First-principles data

We ran r²SCAN on Sr₃Zn₅ (C2/m, #12) and found that its states at the Fermi level per eV per atom of its element (Sr 4d) is 0.93 and its states at the Fermi level per eV per atom of its element (Zn 3d) is 0.007.
When YCu₄Si₂ (Cmmm, #65) is calculated with r²SCAN, the states at the Fermi level per eV per atom of its element (Y 4d) is 0.46, the states at the Fermi level per eV per atom of its element (Cu 3d) is 0.090 and the states at the Fermi level per eV per atom of its element (Si 3p) is 0.25.
We ran r²SCAN+rVV10 on Ac₄AlTe₃ (Pm3̄m, #221) and found that its states at the Fermi level per eV per atom of its element (Al 3p) is 0.21, its states at the Fermi level per eV per atom of its element (Ac 6d) is 0.39, its states at the Fermi level per eV per atom of its element (Ac 5f) is 0.059, its states at the Fermi level per eV per atom of its element (Te 5s) is 0.002 and its states at the Fermi level per eV per atom of its element (Te 5p) is 0.031.
When Y₃Cu₂Si₃ (Cmcm, #63) is calculated with r²SCAN, the states at the Fermi level per eV per atom of its element (Y 4d) is 1.04, the states at the Fermi level per eV per atom of its element (Cu 3d) is 0.10 and the states at the Fermi level per eV per atom of its element (Si 3p) is 0.19.
We ran r²SCAN on Hf3SiC (Cmcm) and found that its states at the Fermi level per eV per atom of its element (Hf 5d) is 0.65, its states at the Fermi level per eV per atom of its element (Si 3p) is 0.17 and its states at the Fermi level per eV per atom of its element (C 2p) is 0.092.
We ran r²SCAN on Re2Co21B6 (Fm-3m) and found that its states at the Fermi level per eV per atom of its element (Re 5d) is 0.63, its states at the Fermi level per eV per atom of its element (Co 3d) is 1.15 and its states at the Fermi level per eV per atom of its element (B 2p) is 0.13.
When La₂Ru₂Ge₂B (C2/m, #12) is calculated with r²SCAN, the states at the Fermi level per eV per atom of its element (La 5d) is 0.65, the states at the Fermi level per eV per atom of its element (La 4f) is 0.051, the states at the Fermi level per eV per atom of its element (Ru 4d) is 0.46, the states at the Fermi level per eV per atom of its element (Ge 4s) is 0.019, the states at the Fermi level per eV per atom of its element (Ge 4p) is 0.16 and the states at the Fermi level per eV per atom of its element (B 2p) is 0.17.
We ran r²SCAN on CoPt₃Cu₂ (Cmmm, #65) and found that its states at the Fermi level per eV per atom of its element (Co 3d) is 0.61, its states at the Fermi level per eV per atom of its element (Pt 5d) is 0.33 and its states at the Fermi level per eV per atom of its element (Cu 3d) is 0.19.
We ran r²SCAN on Ca₂Au₃Ga₄Bi (P4̄m2, #115) and found that its states at the Fermi level per eV per atom of its element (Ca 3d) is 0.30, its states at the Fermi level per eV per atom of its element (Au 5d) is 0.074, its states at the Fermi level per eV per atom of its element (Ga 4s) is 0.049, its states at the Fermi level per eV per atom of its element (Ga 4p) is 0.36, its states at the Fermi level per eV per atom of its element (Bi 6s) is 0.043 and its states at the Fermi level per eV per atom of its element (Bi 6p) is 0.21.
When UCu4Al8 (I4/mmm) is calculated with r²SCAN, the states at the Fermi level per eV per atom of its element (U 6d) is 0.49, the states at the Fermi level per eV per atom of its element (U 5f) is 0.68, the states at the Fermi level per eV per atom of its element (Cu 3d) is 0.062 and the states at the Fermi level per eV per atom of its element (Al 3p) is 0.16.
When Sc₆Ag₅Al (Cmmm, #65) is calculated with r²SCAN, the states at the Fermi level per eV per atom of its element (Sc 3d) is 0.93, the states at the Fermi level per eV per atom of its element (Ag 4d) is 0.070 and the states at the Fermi level per eV per atom of its element (Al 3p) is 0.43.
We ran r²SCAN on Fe₂Sb (I4/mmm, #139) and found that its states at the Fermi level per eV per atom of its element (Fe 3d) is 0.45, its states at the Fermi level per eV per atom of its element (Sb 5s) is 0.028 and its states at the Fermi level per eV per atom of its element (Sb 5p) is 0.27.
We ran r²SCAN+U on Ni₃AlO₆ (P3̄m1, #164) and found that its states at the Fermi level per eV per atom of its element (Ni 3d) is 0.20, its states at the Fermi level per eV per atom of its element (Al 3p) is 0.020 and its states at the Fermi level per eV per atom of its element (O 2p) is 0.20.
We ran r²SCAN on Ba₂PdSi₃ (Fmmm, #69) and found that its states at the Fermi level per eV per atom of its element (Ba 5d) is 0.56, its states at the Fermi level per eV per atom of its element (Pd 4d) is 0.34 and its states at the Fermi level per eV per atom of its element (Si 3p) is 0.59.
When ScMgPt₂ (Cmmm, #65) is calculated with r²SCAN, the states at the Fermi level per eV per atom of its element (Sc 3d) is 0.56 and the states at the Fermi level per eV per atom of its element (Pt 5d) is 0.16.
We ran r²SCAN on PdCu₃Ga₃ (P6₃/m, #176) and found that its states at the Fermi level per eV per atom of its element (Pd 4d) is 0.17, its states at the Fermi level per eV per atom of its element (Cu 3d) is 0.087, its states at the Fermi level per eV per atom of its element (Ga 4s) is 0.067 and its states at the Fermi level per eV per atom of its element (Ga 4p) is 0.25.
When La₂PtIn (Cmcm, #63) is calculated with r²SCAN, the states at the Fermi level per eV per atom of its element (La 5d) is 0.93, the states at the Fermi level per eV per atom of its element (La 4f) is 0.092, the states at the Fermi level per eV per atom of its element (Pt 5d) is 0.099, the states at the Fermi level per eV per atom of its element (In 5s) is 0.039 and the states at the Fermi level per eV per atom of its element (In 5p) is 0.57.
When Ca₆Ga₂NF (Fm3̄m, #225) is calculated with r²SCAN, the states at the Fermi level per eV per atom of its element (Ca 3d) is 0.51, the states at the Fermi level per eV per atom of its element (Ga 4s) is 0.014, the states at the Fermi level per eV per atom of its element (Ga 4p) is 1.62, the states at the Fermi level per eV per atom of its element (N 2p) is 0.017 and the states at the Fermi level per eV per atom of its element (F 2p) is 0.007.
We ran r²SCAN on LaNiRhSnSb (P4/nmm) and found that its states at the Fermi level per eV per atom of its element (Sb 5s) is 0.094 and its states at the Fermi level per eV per atom of its element (Sb 5p) is 0.38.
When Y₄Al₅Si₂ (P2/m, #10) is calculated with r²SCAN, the states at the Fermi level per eV per atom of its element (Y 4d) is 0.68, the states at the Fermi level per eV per atom of its element (Al 3p) is 0.30 and the states at the Fermi level per eV per atom of its element (Si 3p) is 0.17.
When NpAs2 (P4/nmm) is calculated with r²SCAN, the states at the Fermi level per eV per atom of its element (Np 6d) is 0.072, the states at the Fermi level per eV per atom of its element (Np 5f) is 0.60, the states at the Fermi level per eV per atom of its element (As 4s) is 0.017 and the states at the Fermi level per eV per atom of its element (As 4p) is 0.23.
When La4Ag3In2 (C2/m) is calculated with r²SCAN, the states at the Fermi level per eV per atom of its element (La 5d) is 0.95, the states at the Fermi level per eV per atom of its element (La 4f) is 0.083, the states at the Fermi level per eV per atom of its element (Ag 4d) is 0.040, the states at the Fermi level per eV per atom of its element (In 5s) is 0.034 and the states at the Fermi level per eV per atom of its element (In 5p) is 0.32.
We ran r²SCAN on NbW₅Mo₂ (I4/mmm, #139) and found that its states at the Fermi level per eV per atom of its element (Nb 4d) is 0.31, its states at the Fermi level per eV per atom of its element (W 5d) is 0.34 and its states at the Fermi level per eV per atom of its element (Mo 4d) is 0.37.
We ran r²SCAN on LaIrIn (C2/m, #12) and found that its states at the Fermi level per eV per atom of its element (La 5d) is 0.31, its states at the Fermi level per eV per atom of its element (La 4f) is 0.055, its states at the Fermi level per eV per atom of its element (Ir 5d) is 0.37, its states at the Fermi level per eV per atom of its element (In 5s) is 0.032 and its states at the Fermi level per eV per atom of its element (In 5p) is 0.38.
When Ba₄Ag₂In (R3̄m, #166) is calculated with r²SCAN, the states at the Fermi level per eV per atom of its element (Ba 5d) is 0.58, the states at the Fermi level per eV per atom of its element (Ag 4d) is 0.028, the states at the Fermi level per eV per atom of its element (In 5s) is 0.019 and the states at the Fermi level per eV per atom of its element (In 5p) is 1.32.
When Ti₂FeGa₃ (P6₃/mmc, #194) is calculated with r²SCAN, the states at the Fermi level per eV per atom of its element (Ti 3d) is 1.25, the states at the Fermi level per eV per atom of its element (Fe 3d) is 0.83, the states at the Fermi level per eV per atom of its element (Ga 4s) is 0.015 and the states at the Fermi level per eV per atom of its element (Ga 4p) is 0.095.
When Ti₅TaNb₆ (Cmmm, #65) is calculated with r²SCAN, the states at the Fermi level per eV per atom of its element (Ti 3d) is 1.10, the states at the Fermi level per eV per atom of its element (Ta 5d) is 0.96 and the states at the Fermi level per eV per atom of its element (Nb 4d) is 1.14.
We ran r²SCAN on MgZn2-type ErTc₂ and found that its states at the Fermi level per eV per atom of its element (Er 5d) is 0.48 and its states at the Fermi level per eV per atom of its element (Tc 4d) is 1.29.
We ran r²SCAN on La₂Au₄GaAl₃ (P4̄m2, #115) and found that its states at the Fermi level per eV per atom of its element (La 5d) is 1.04, its states at the Fermi level per eV per atom of its element (La 4f) is 0.097, its states at the Fermi level per eV per atom of its element (Au 5d) is 0.11, its states at the Fermi level per eV per atom of its element (Ga 4s) is 0.028, its states at the Fermi level per eV per atom of its element (Ga 4p) is 0.35 and its states at the Fermi level per eV per atom of its element (Al 3p) is 0.52.
When Ba₂SrAu₆ (P6/mmm, #191) is calculated with r²SCAN, the states at the Fermi level per eV per atom of its element (Ba 5d) is 0.36, the states at the Fermi level per eV per atom of its element (Sr 4d) is 0.30 and the states at the Fermi level per eV per atom of its element (Au 5d) is 0.042.
We ran r²SCAN on MgZrTa (Cmme, #67) and found that its states at the Fermi level per eV per atom of its element (Zr 4d) is 1.20 and its states at the Fermi level per eV per atom of its element (Ta 5d) is 1.00.
We ran r²SCAN on ScTa₂C₂ (C2/c, #15) and found that its states at the Fermi level per eV per atom of its element (Sc 3d) is 0.44, its states at the Fermi level per eV per atom of its element (Ta 5d) is 0.55 and its states at the Fermi level per eV per atom of its element (C 2p) is 0.092.